Calculated properties

ordered Sn0.25Si0.75C (P-43m, #215), +1.6% uniaxial strain along [111]; GW (G0W0@PBE); calculated band gap: 2.33 eV